| Compound | Theory | Remark | log10 k_fwd (s⁻¹) at 200 °C | log10 k_fwd (s⁻¹) at 300 °C | log10 k_fwd (s⁻¹) at 400 °C | Common logarithm of the rate constant of the back reaction in s⁻¹ per site, at 300 °C and unit coverages |
|---|---|---|---|---|---|---|
| reaction Ru(Cp)* → Ru* + (Cp)* on Ru(0001) | harmonic transition-state theory on r2SCAN+rVV10//rev-vdW-DF2 | the same calculation in rev-vdW-DF2 missed its lab check on barriers; DFT didn't follow the whole path | 2.5 | 4.1 | 5.2 | 4.0 |